Q: What does HSE give for FeGaO3 (C2/m, #12)?
A: The calculated band gap is 3.76 eV.
In the lab, FeGaO3 (Pna21) shows a band gap of 2.3 eV (approximate value).

Q: What does HSE give for GeOs2Ti (Fm-3m, #225)?
A: The calculated band gap is 0.57 eV.

Q: What does HSE give for GaLiTe2 (Pna21, #33)?
A: The calculated band gap is 2.42 eV.
When GaLiTe2 (chalcopyrite, I-42d) is measured, the band gap is 2.31 eV.

Task: estimate the HSE result for O7Pm2Zr2 (Fd-3m, #227) (remark: 4f levels left out).
Answer: calculated band gap 4.96 eV

Task: estimate the r²SCAN result for BeAl2SnN4 (I-42m).
Answer: calculated band gap 2.96 eV

Task: estimate the HSE result for BaHoCuS3 (Cmcm) (remark: 4f levels left out).
Answer: calculated band gap 2.12 eV

Q: What does r²SCAN give for AgCo3GeO8 (R-3m)?
A: The calculated band gap is 0.00 eV.

Q: What does HSE give for Bi2S3 (R-3m, #166)?
A: The calculated band gap is 1.28 eV.
Experiment gives Bi2S3 (orthorhombic, Pnma) a band gap of 1.3 eV.